{"formula": "monoclinic hafnium oxide", "case": "point defect Fe_i, N↑ − N↓ equivalent to 2 μB at q = 0 and 1 μB at q = -1", "xc": "DD-r2SCAN", "remark": "a lower electronic state was found; such values missed their lab check", "vertical optical ionization energy, electron to the conduction band, initial charge state -1 [eV]": 1.66}
{"formula": "uncovered (110) face of molybdenum", "case": "band of the antisymmetric Mo-C stretch of CH2 bonded to three Mo (one mode per cell) at the reacting site after the step Me* → CH2* + H* (earlier: Me is adsorbed alone), cell area 1.1 nm²", "xc": "rev-vdW-DF2", "remark": "not checked against measurements; the product may have lower forms", "IR intensity per cell with the field normal to the surface [km/mol]": 0.1}
{"formula": "amorphous oxide of Ga and Zn in the atomic ratio 5:1", "case": "Ga atom (bonded to 5 O; 2.90 Å from the defect) at an O vacancy holding two H (charge +2; as one H on metal and a hydroxyl; the missing O was bonded to 3 Ga; nearest metals Ga at 1.6 Å, Ga at 2.6 Å, Ga at 3.0 Å, Ga at 3.3 Å and Ga at 3.3 Å)", "xc": "HSE06 on r2SCAN geometries", "remark": "such values missed their lab check; a learned potential made the glass", "⁷¹Ga quadrupolar coupling constant C_Q [MHz]": -17.7}
{"formula": "N vacancy with 2 H atoms added near the interface between Si3N4 and Si(001)", "case": "a-Si3N4 side of interface 1, d = 2.1 Å", "xc": "HSE", "remark": "one site in one model; the defect moves or rebonds away from this site; includes a wider rearrangement of the stack; not checked against measurements", "reaction energy ΔE for passivation with a reservoir of H2 molecules (Fermi level in the middle of the silicon band gap, negative when exothermic) [eV]": -0.86}
{"formula": "aqueous cleavage of the Si-N bond of SiCl(OH)2-NHSiH3 (a cluster model of nitride with leftover Cl) by HF2⁻", "case": "3 additional explicit water molecules, 1 M etchant, associative mechanism", "xc": "LC-ωPBE-D3(BJ)/SMD//B3LYP-D4", "remark": "this method missed its lab check", "relative Gibbs energy of the pre-reactive complex (25 °C, separated reactants as zero) [kJ mol⁻¹]": 9.4, "Gibbs free energy change for forming the intermediate adduct from the separated reactants at 25 °C [kJ mol⁻¹]": -0.4, "Gibbs free energy of TS2 (Si–N bond cleavage) relative to the separated reactants at 25 °C [kJ mol⁻¹]": 6.9, "Gibbs energy ΔG of the post-reactive complex relative to the reactants at infinite separation (25 °C) [kJ mol⁻¹]": -36.4}
{"formula": "initially clean Cu(111) with 6.1 O atoms added per nm²", "case": "recoil ejection of Cu from the surface, 0 K, 0.66 nm² cell, one trajectory: Cu kicked outward along the normal with 7.139 eV, 9 Cu-Cu and 1 Cu-O bonds to the surface, 1.13 Å below the topmost atom", "xc": "r2SCAN molecular dynamics", "rise in potential energy 98.34 fs into the simulation [eV]": 4.42, "rise in potential energy 122.34 fs into the simulation [eV]": 5.50, "rise in potential energy 158.34 fs into the simulation [eV]": 5.83}
{"formula": "CuBe", "sg": "Pm-3m", "case": "in shear on (112) along [-1-11], other stresses relaxed", "xc": "r²SCAN", "shear component of the Cauchy stress at an imposed shear strain of 1.4% [GPa]": 0.67, "shear component of the Cauchy stress at an imposed shear strain of 3.5% [GPa]": 1.53, "shear component of the Cauchy stress at an imposed shear strain of 7% [GPa]": 2.56, "shear component of the Cauchy stress at an imposed shear strain of 10.5% [GPa]": 3.19, "shear component of the Cauchy stress at an imposed shear strain of 12.2% [GPa]": 3.31, "shear component of the Cauchy stress at an imposed shear strain of 14% [GPa]": 3.44}
{"formula": "H-terminated Si(110) (one H per surface Si atom)", "case": "etch step (*Si)(*SiH)Si(OH)2 + H2O2(g) → (*Si)Si(OH)3 + *SiH(OH) (H2O2 breaking the Si-Si chain bond; once the site has reacted with 1 H2O), 1.25 nm² surface cell", "xc": "r2SCAN+rVV10", "change in zero-point energy from the separated reactants to the product [eV]": 0.07}
{"formula": "BaTiO3 (perovskite, 8 f.u. cell, 6 Ca in place of Ba, 6 Hf in place of Ti)", "case": "disorder modeled by one quasirandom supercell at zero stress", "xc": "HSE06 on r2SCAN+rVV10 geometries", "remark": "not checked against measurements; the perovskite cell's tilts and polarity may come from its cation order", "relative energy ΔE referenced to 0.25 perovskite BaTiO3 and 0.75 perovskite CaHfO3 [meV per formula unit]": 128.0}
{"formula": "polar orthorhombic (Pca21) ZrO2", "case": "pinned to the (011) surface mesh of the polar phase at -3% biaxial strain, own lowest-energy film orientation", "xc": "r²SCAN", "remark": "not checked against measurements", "min(apc, bpc, cpc) [angstrom]": 5.085, "pseudocubic lattice parameter bpc, with apc ≤ bpc ≤ cpc [angstrom]": 5.086, "maximum pseudocubic lattice parameter [angstrom]": 5.127}
{"formula": "gas-phase dissociative ionization e⁻ + SbCl2(OtBu) → SbCl2 + OtBu⁺ (rearranged) + 2 e⁻", "xc": "CCSD(T)//ωB97X-D3(BJ)", "remark": "not checked against measurements", "minimum energy thermochemically required for the reaction at 0 K [eV]": 9.18}
{"formula": "α-gallium nitride", "case": "point defect Ru_Ga, charge 0, spin 1/2, about Cs symmetry, nucleus: Ga with 4 N at 1.94 to 1.95 Å, 3.17 Å from the atom with the most spin, mean of 2 alike", "xc": "HSE", "remark": "the isotropic part lacks core polarization", "isotropic hyperfine parameter a(⁶⁹Ga) [MHz]": -13.5, "dipolar hyperfine coupling T(⁶⁹Ga) (A∥ = A_iso + 2T) [MHz]": 1.26}
{"formula": "beta-gallium oxide", "sg": "C2/m, #12", "case": "Cl_O–Ca_Ga, charge 0, on the Ga site with 6 O at 1.94 to 2.07 Å and the O site with 3 Ga at 1.84 to 1.94 Å, atom: Ga with 3 O at 1.80 to 1.82 Å and 1 Cl at 2.24 Å, 2.2 Å from the defect", "xc": "r2SCAN ΔSCF", "remark": "such values missed their lab check, which had only other elements", "Ga 2p core-level shift relative to the same site in the perfect crystal [eV]": 0.71, "Ga 2p core-level shift with respect to the site-averaged pristine bulk value [eV]": 0.76, "initial-state component of the gallium 2p XPS chemical shift, referenced to the same crystallographic site in the defect-free host [eV]": 0.85, "final-state contribution to the Ga 2p core-level shift relative to the same site in the perfect crystal [eV]": -0.14}
{"formula": "bismuth-doped diamond (Fd-3m, 1.56% of C sites substituted, 2.8×10²¹ cm⁻³)", "case": "periodic charge-neutral doping, pristine r2SCAN lattice constants, SOC not included", "xc": "HSE06 on r2SCAN geometries", "remark": "this method missed its lab check", "optical effective mass of the undoped host in the rigid-band approximation at the same electron concentration [m0]": 0.425, "unscreened ħω_p (undoped host, rigid bands, same electron concentration) [eV]": 3.00}
{"formula": "non-crystalline In–Ga–Zn oxide with [In]:[Ga]:[Zn] = 1:1:2", "case": "Ga atom (bonded to 4 O; 2.86 Å from the defect) at interstitial H (charge -1; as a hydroxyl; nearest metals Zn at 2.4 Å, In at 2.6 Å, In at 2.7 Å, Ga at 2.9 Å and Zn at 2.9 Å)", "xc": "HSE06 on r2SCAN geometries", "remark": "such values missed their lab check; a learned potential made the glass; it may ionize in a larger cell; metals trap two of the electrons, and in HSE06 such forms are almost never as stable as charge +1; includes a lasting rearrangement of the glass", "⁷¹Ga quadrupolar coupling constant C_Q [MHz]": -10.8}
{"formula": "La-doped tetragonal (P42/nmc) Hf0.25Zr0.75O2 with La on 6.25% of cation sites and compensating vacancies on 1.56% of O sites", "case": "no applied stress, one SQS realization with cell contents Zr23Hf7La2O63", "xc": "DFT-LDA", "remark": "the same calculation in r2SCAN+rVV10 missed its lab check", "average clamped static dielectric constant": 45.0, "lowest principal static dielectric constant at constant strain": 22.6, "median principal value of the static relative permittivity tensor, constant strain": 51.6, "largest eigenvalue of the static dielectric tensor at fixed strain": 60.7}
{"formula": "1L AlInSe3 (α-In2Se3 prototype, bottom→top Se-Al-Se-In-Se)", "case": "fixed-lattice homogeneous reversal starting from fourfold metal below and sixfold above, s the path length over all atoms, polar form whose fourfold metal lies below", "xc": "r2SCAN+rVV10", "remark": "not checked against measurements", "zX,mid − (zM1 + zM2)/2 at s = 2.45 Å [angstrom]": -0.10, "zX,mid − (zM1 + zM2)/2 at s = 2.84 Å [angstrom]": -0.22, "zX,mid − (zM1 + zM2)/2 at s = 3.25 Å [angstrom]": -0.32, "zX,mid − (zM1 + zM2)/2 at s = 3.64 Å [angstrom]": -0.40, "zX,mid − (zM1 + zM2)/2 at s = 4 Å [angstrom]": -0.46, "zX,mid − (zM1 + zM2)/2 at s = 4.36 Å [angstrom]": -0.49}
{"formula": "amorphous oxide of Ga and Zn in the atomic ratio 1:1", "case": "nearest metal to an H on metal at interstitial H (charge -1)", "xc": "HSE06 ΔSCF on r2SCAN geometries", "remark": "not checked against measurements; a learned potential made the glass; without the cell's charged background, about 0.2 eV higher per unit of positive charge; some sites include a lasting rearrangement of the glass; most sites probably have a lower form", "mean shift in Ga 2p core-electron binding energy (ΔCEBE) across 9 sites where the atom is gallium, measured from that element's average in the defect-free film [eV]": -0.29, "Ga 2p XPS binding-energy shift from the element's average in the defect-free film (lowest of 9 sites occupied by Ga) [eV]": -0.52, "Ga 2p core-level shift (CLS) from the mean Ga 2p BE of the defect-free film, maximum across the 9 sites that are Ga [eV]": 0.18}
{"formula": "AlEt3 adsorbed on hydroxylated bixbyite Y2O3(111), with 3.1 bridging OH per nm²", "case": "coverage 0.52 per nm², intact", "xc": "r2SCAN+rVV10", "deformation energy of the surface [eV]": 0.44, "E_def(adsorbate) [eV]": 0.91, "interaction term of the adsorption energy, with adsorbate and surface in their deformed geometries [eV]": -4.26, "nonlocal vdW term of the adsorption energy [eV]": -0.59}
{"formula": "OH-terminated α-cristobalite SiO2(101) with 4.9 OH nm⁻² as single silanols", "case": "reaction O-Zr(C5H5)(OH)2* + H2O → O-Zr(OH)3* + CpH (co-reactant's ligand exchange; following O-H* + ZrCp(NMe2)3 → O-Zr(C5H5)(NMe2)2* + HNMe2 and then O-Zr(C5H5)(NMe2)2* + H2O → O-Zr(C5H5)(NMe2)(OH)* + HNMe2 and then O-Zr(C5H5)(NMe2)(OH)* + H2O → O-Zr(C5H5)(OH)2* + HNMe2; the grafted Zr is bonded to one O of the surface), 1.63 nm² supercell", "xc": "RPBE//r2SCAN+rVV10", "remark": "not checked against measurements", "reactant adsorption energy (negative if bound) [eV]": -0.03, "E_rxn (non-interacting reactants to non-interacting products) [eV]": -0.03, "overall reaction energy at the most favourable site found (isolated reactants → isolated products) [eV]": -0.11, "ΔE_rxn from separated reactants to products still adsorbed on the surface [eV]": 0.11, "E_des of the gas-phase product [eV]": -0.15}
{"formula": "wurtzite AlN", "sg": "P63mc", "case": "Sc on Al's site next to Y on Al's site, in its lowest form at each charge", "xc": "HSE", "remark": "the pair may not be bound; not checked against measurements", "formation energy relative to the unstrained crystal at -1.5% hydrostatic volume strain, charge +1, Fermi energy at the valence band edge [meV]": 380, "formation energy relative to the unstrained crystal at +1.5% hydrostatic volume strain, charge +1, Fermi energy at the valence band edge [meV]": -370, "formation enthalpy change of the defect in charge state +1 with -2% equibiaxial strain in the (001) plane, Fermi energy at the valence-band edge [meV]": 764, "ΔE_form (-1% strain, uniaxial stress ∥ [100], q = +1, EF at VBM, most stable orientation) [meV]": 120, "ΔE_form (+1% strain, uniaxial stress ∥ [100], q = +1, EF at VBM, most stable orientation) [meV]": -155}
{"formula": "reaction Ru(C6H6)(chd)* → Ru(chd)* + C6H6* on Ru(0001) precovered with 7.5 CO per nm²", "case": "1.59 nm² cell, chd: 1,3-cyclohexadiene", "xc": "RPBE//rev-vdW-DF2", "remark": "the path may rise further; any barrier to entering the layer is left out; only an estimate, as no saddle converged", "energy of the activated complex relative to the reactant in the gas phase [eV]": 2.40}
{"formula": "m-Hf0.5Zr0.5O2 (-111) slab in vacuum (P21/c, 6 cation layers)", "case": "In-doped on Hf sites, 2 In and 1 O vacancy per 44 Å² cell, Hf and Zr alternating by plane, bare, dopants in the second cation layer", "xc": "r2SCAN+rVV10", "remark": "not checked against measurements; includes a move of the O vacancy to the surface", "mean effective co-ordination number of indium": 6.45, "average nearest-neighbor bond length of In [angstrom]": 2.210, "⟨q_Bader⟩ of In [e]": 2.00, "shortest In–In distance [angstrom]": 3.35, "smallest separation between indium and a vacant oxygen site [angstrom]": 4.67, "average bond vector change in regions remote from the dopants [angstrom]": 0.05}
{"formula": "Ir(C6H5N3)(H2O)5³⁺ (aq)", "case": "octahedral, singlet, ligand bound by 1 ring N, protonated at ring N; ligand, in any protonation state: benzotriazole", "xc": "ωB97M-V/SMD//B3LYP-D4 with no outer waters", "IAO net charge q(Ir) [e]": 1.37, "intrinsic atomic orbital charge on the benzotriazole ligand [e]": 0.35, "mean IAO partial charge on the H₂O ligands [e]": 0.26, "intrinsic atomic orbital (IAO) charge of the most positive hydrogen [e]": 0.459}
{"formula": "amorphous oxide of In and Ga in the atomic ratio 2:1", "case": "O atom (bonded to 1 In and 2 Ga; 2.95 Å from the defect) at interstitial H (charge +1; as a hydroxyl; nearest metals Ga at 2.2 Å, Ga at 2.5 Å, In at 2.7 Å, In at 2.8 Å and Ga at 2.8 Å)", "xc": "r²SCAN", "remark": "such values missed their lab check; a learned potential made the glass", "NQCC C_Q for ¹⁷O [MHz]": 6.25, "EFG asymmetry parameter η": 0.18}
{"formula": "zinc blende cadmium telluride", "case": "point defect Ni_Cd, N↑ − N↓ equivalent to 2 μB at q = 0 and 1 μB at q = -1", "xc": "HISS", "remark": "from an extrapolated curve; such barriers missed their lab check, and real ones can be far lower", "classical h⁺ capture barrier (CCD curve crossing, q_initial = -1) [eV]": 1.52}
{"formula": "chlorinated rutile TiO2(110), with 2.6 terminal Cl and 2.6 bridging Cl per nm²", "case": "intact adsorbed RuO4, 0.87 nm⁻² coverage", "xc": "r2SCAN on r2SCAN+rVV10 geometries", "change in vacuum level on adsorption (after minus before) [eV]": -0.40}
{"formula": "carbon (C)", "sg": "Fd-3m, #227", "case": "H_i–Be_C, charge 0, spin 1/2, about Cs symmetry, nucleus: C with 4 C at 1.53 to 1.55 Å, 2.42 Å from the atom with the most spin, mean of 2 alike", "xc": "HSE", "remark": "probably depends on the cell's size", "principal ¹³C hyperfine coupling constant of smallest magnitude [MHz]": 9.12, "A(¹³C) principal value (second largest in magnitude) [MHz]": 9.32, "principal ¹³C hyperfine coupling constant of largest magnitude [MHz]": 24.5, "core-polarization contribution to the ¹³C isotropic hyperfine coupling constant [MHz]": -5.31}
{"formula": "one Zr adatom on defective free-standing monolayer 1T-PtSe2 (one Pt vacancy)", "xc": "HSE06+rVV10 on r2SCAN+rVV10 geometries", "remark": "the same calculation in r2SCAN+rVV10 missed its lab check; may not be converged; the atom pulls one of the sheet's from its place; a much deeper state that heals the lattice may be missing", "E_sheet + E_free atom − E_sheet+atom at the most stable site [eV]": 12.82, "most favorable site energy, adatom on the perfect sheet as reference [eV]": -9.24}
{"formula": "amorphous oxide of Ga and Zn in the atomic ratio 1:2", "case": "Zn atom (with a share of the trapped electrons; neighbours O at 1.95, 2.00 and 2.07 Å; nearest metal Ga at 2.41 Å; 4.01 Å from the defect) at interstitial H (charge -1; as a hydroxyl; nearest metals Zn at 2.2 Å, Zn at 2.4 Å, Zn at 2.4 Å, Zn at 2.5 Å and Zn at 2.6 Å)", "xc": "LAK ΔSCF on r2SCAN geometries", "remark": "not checked against measurements; a learned potential made the glass; metals trap two of the electrons, and in HSE06 such forms are almost never as stable as charge +1; includes a lasting rearrangement of the glass; without the cell's charged background, about 0.2 eV higher per unit of positive charge", "Zn 2p core-level binding energy shift relative to the Zn average in the defect-free film [eV]": -0.40}
{"formula": "zinc-blende GaAs", "sg": "F-43m", "case": "Ga on As's site next to S on As's site, charge 0, spin 1/2, about C1 symmetry, nucleus: Ga with 1 Ga at 2.37 Å and 3 As at 2.46 to 2.47 Å, 2.37 Å from the atom with the most spin", "xc": "HSE", "remark": "sensitive to the k-mesh; rough, as it's sensitive to the k-mesh; the isotropic part lacks core polarization", "smallest-magnitude principal value of the ⁶⁹Ga hyperfine tensor [MHz]": -59.0, "gallium-69 hyperfine parameter along the principal axis of second-strongest coupling [MHz]": -60.0, "gallium-69 hyperfine parameter along the principal axis of strongest coupling [MHz]": -60.8}
{"formula": "amorphous oxide of In and Ga in the atomic ratio 1:2", "case": "O atom (bonded to 2 Ga; 3.56 Å from the defect) at an O vacancy (charge 0; the missing O was bonded to 2 In and 1 Ga; nearest metals Ga at 1.5 Å, In at 1.8 Å, In at 2.3 Å, Ga at 3.4 Å and Ga at 3.4 Å)", "xc": "r²SCAN", "remark": "such values missed their lab check; a learned potential made the glass; the sign means little, as η is near 1", "NQCC C_Q for ¹⁷O [MHz]": -5.14, "EFG asymmetry parameter η": 0.93}